Computed values

When layered hexagonal GaN doped with 4.17 cat% Fe, held flat (cell and ions relaxed to zero stress, single Ga46Fe2N48 SQS cell) is calculated with PBEsol (remark: not checked against measurements), the energy relative to the wurtzite-type (B4) structure is 446.5 meV per formula unit.

When B3-type Zn0.67Mg0.33O:Sn with cation-site occupancies of 4.17% Sn and 4.17% compensating vacancies (cell and ions relaxed to zero stress, single Zn28Mg16Sn2O48 SQS cell) is calculated with HSE06 on r2SCAN+rVV10 geometries (remark: not checked against measurements), the energy relative to the wurtzite-type (B4) structure is 61.9 meV per formula unit.

When rocksalt-structured AlN with 8.33% of its cation sites taken by Ca and 8.33% by Sn (cell and ions relaxed to zero stress, single Al40Ca4Sn4N48 SQS cell) is calculated with r2SCAN (remark: the same calculation in r2SCAN+rVV10 missed its lab check), the energy relative to the wurtzite-type (B4) structure is 380.5 meV per formula unit.

We ran HSE06 on r2SCAN+rVV10 geometries on sphalerite-type ZnO with Li and Sc occupying 16.7% and 16.7% of the cation sublattice, respectively (cell and ions relaxed to zero stress, single Zn32Li8Sc8O48 SQS cell) (remark: not checked against measurements) and found that its energy relative to the wurtzite-type (B4) structure is 22.6 meV per formula unit.

We ran HSE06 on r2SCAN+rVV10 geometries on zinc blende Al0.67Sc0.33N with Hf on 2.08% of the cation sites and C on 2.08% of the anion sites (stress-free, one quasi-random Al31Sc16HfCN47 cell) (remark: not checked against measurements) and found that its energy relative to the wurtzite-type (B4) structure is 115.7 meV per formula unit.

When rocksalt-structured AlN with 4.17% of its cation sites taken by Zn and 4.17% by Sn (cell and ions relaxed to zero stress, single Al44Zn2Sn2N48 SQS cell) is calculated with HSE06 on r2SCAN+rVV10 geometries (remark: the same calculation in r2SCAN+rVV10 missed its lab check), the energy relative to the wurtzite-type (B4) structure is 356.2 meV per formula unit.

When Li/Y co-substituted ZnO in the layered hexagonal phase, kept flat, with cation-site fractions of 4.17% and 4.17%, respectively (cell and ions relaxed to zero stress, single Zn44Li2Y2O48 SQS cell) is calculated with LDA (remark: not checked against measurements), the energy relative to the wurtzite-type (B4) structure is 99.7 meV per formula unit.

When Na/Y co-substituted ZnO in the layered hexagonal phase, kept flat, with cation-site fractions of 16.7% and 16.7%, respectively (cell and ions relaxed to zero stress, single Zn32Na8Y8O48 SQS cell) is calculated with r2SCAN (remark: not checked against measurements), the energy relative to the wurtzite-type (B4) structure is 41.8 meV per formula unit.

When Li/Sc co-substituted ZnO in the layered hexagonal phase, kept flat, with cation-site fractions of 4.17% and 4.17%, respectively (cell and ions relaxed to zero stress, single Zn44Li2Sc2O48 SQS cell) is calculated with LDA (remark: not checked against measurements), the energy relative to the wurtzite-type (B4) structure is 94.1 meV per formula unit.